Computed values

Formula	Symmetry	Case	Theory	Remark	Result
BaCu3S3	Pm-3n	(211) face	the study of adsorption in HSE06 (starting from r2SCAN's structures)	-	HSE06-calculated hydrogen adsorption energy ΔE_H -0.38 eV
BaCrN2	P4/nmm	(001) face	the study of adsorption in HSE06 (starting from r2SCAN's structures)	-	HSE06-calculated hydrogen adsorption energy ΔE_H 0.18 eV; HSE06-calculated chlorine adsorption energy ΔE_Cl -2.34 eV; HSE06 adsorption energy of H relative to that of Cl 2.52 eV
Zr3N	R-3c	(0001) surface	the study of adsorption in HSE06 (starting from r2SCAN's structures)	-	HSE06-calculated hydrogen adsorption energy ΔE_H -1.34 eV
Pd3Cu	I4/mmm	(112) surface	the study of adsorption in HSE06 (starting from r2SCAN's structures)	-	HSE06-calculated hydrogen adsorption energy ΔE_H -0.62 eV; E_ads of CO (HSE06) -1.92 eV; ΔE_ads(H) − ΔE_ads(CO) (HSE06) 1.30 eV
Zr3SiN	Cmcm	(130) face	the study of adsorption in HSE06 (starting from r2SCAN's structures)	-	HSE06-calculated hydrogen adsorption energy ΔE_H -1.58 eV; E_ads of OH (HSE06) -2.549 eV; ΔE_ads(H) − ΔE_ads(OH) (HSE06) 0.96 eV
β-PrZnPO	R-3m	(0001) surface	the study of adsorption in HSE06 (starting from r2SCAN's structures)	-	HSE06-calculated hydrogen adsorption energy ΔE_H 1.75 eV
beta-Y2Si2O7	C2/m	(110) surface	the study of adsorption in HSE06 (starting from r2SCAN's structures)	-	HSE06-calculated hydrogen adsorption energy ΔE_H 1.88 eV
Sc2NS	R-3m	(10-14) face	the study of adsorption in HSE06 (starting from r2SCAN's structures)	-	HSE06-calculated hydrogen adsorption energy ΔE_H -0.18 eV; HSE06-calculated chlorine adsorption energy ΔE_Cl -2.15 eV; HSE06 adsorption energy of H relative to that of Cl 1.96 eV
B4 zinc oxide	-	(10-10) face	the study of adsorption in HSE06 (starting from r2SCAN's structures)	at this coverage	HSE06-calculated hydrogen adsorption energy ΔE_H 0.369 eV
α-NaFeO2-type SrHfN2	R-3m	(10-14) surface	the study of adsorption in HSE06 (starting from r2SCAN+rVV10's structures)	at this coverage	HSE06-calculated hydrogen adsorption energy ΔE_H -0.13 eV
ScTi5N6	C2/m	(10-1) surface	the study of adsorption in HSE06 (starting from r2SCAN's structures)	-	HSE06-calculated hydrogen adsorption energy ΔE_H 0.20 eV
Nb4AlC2	P6_3/mmc	(0001) face	the study of adsorption in HSE06 (starting from r2SCAN's structures)	-	HSE06-calculated hydrogen adsorption energy ΔE_H -1.53 eV; HSE06-calculated chlorine adsorption energy ΔE_Cl -2.84 eV; HSE06 adsorption energy of H relative to that of Cl 1.31 eV
HfTiCu	P4/nmm	(001) face	the study of adsorption in HSE06 (starting from r2SCAN's structures)	-	HSE06-calculated hydrogen adsorption energy ΔE_H -0.94 eV; HSE06-calculated nitrogen adsorption energy ΔE_N -4.07 eV; HSE06 adsorption energy of H relative to that of N 3.13 eV
AlTaO3	C2/m	(001) face	the study of adsorption in HSE06 (starting from r2SCAN's structures)	-	HSE06-calculated hydrogen adsorption energy ΔE_H -1.03 eV
GaAl4Sb5	Imm2	(010) surface	the study of adsorption in HSE06 (starting from r2SCAN's structures)	-	HSE06-calculated hydrogen adsorption energy ΔE_H 0.47 eV
Rb2Pb2Se3	C2/c	(010) face	the study of adsorption in HSE06 (starting from r2SCAN+rVV10's structures)	-	HSE06-calculated hydrogen adsorption energy ΔE_H 1.05 eV
Y2Ta3Ge4	P2_1/c	(100) face	the study of adsorption in HSE06 (starting from r2SCAN's structures)	-	HSE06-calculated hydrogen adsorption energy ΔE_H -0.84 eV; E_ads of OH (HSE06) -1.615 eV; ΔE_ads(H) − ΔE_ads(OH) (HSE06) 0.78 eV
BaPb3O4	P-3m1	(0001) surface	the study of adsorption in HSE06 (starting from r2SCAN+rVV10's structures)	at this coverage	HSE06-calculated hydrogen adsorption energy ΔE_H -0.28 eV
CaHfAs2	R-3m	(10-14) surface	the study of adsorption in HSE06 (starting from r2SCAN's structures)	-	HSE06-calculated hydrogen adsorption energy ΔE_H 0.62 eV; HSE06-calculated sulfur adsorption energy ΔE_S -0.36 eV; HSE06 adsorption energy of H relative to that of S 0.98 eV
Cu7Au6	R-3m	(0001) face	the study of adsorption in HSE06 (starting from r2SCAN's structures)	-	HSE06-calculated hydrogen adsorption energy ΔE_H -0.11 eV; HSE06-calculated sulfur adsorption energy ΔE_S -0.48 eV; HSE06 adsorption energy of H relative to that of S 0.37 eV
SrCu4As2	R-3m	(10-17) face	the study of adsorption in HSE06 (starting from r2SCAN's structures)	-	HSE06-calculated hydrogen adsorption energy ΔE_H -0.615 eV; E_ads of CO (HSE06) -0.69 eV; ΔE_ads(H) − ΔE_ads(CO) (HSE06) 0.08 eV
AlSbSe3	Cmc2_1	(010) face	the study of adsorption in HSE06 (starting from r2SCAN+rVV10's structures)	-	HSE06-calculated hydrogen adsorption energy ΔE_H 1.70 eV
Zr5BN4	I4/m	(001) surface	the study of adsorption in HSE06 (starting from r2SCAN's structures)	-	HSE06-calculated hydrogen adsorption energy ΔE_H -0.31 eV
Cu2ZnSiTe3S	Cm	(010) surface	the study of adsorption in HSE06 (starting from r2SCAN's structures)	at this coverage	HSE06-calculated hydrogen adsorption energy ΔE_H 0.65 eV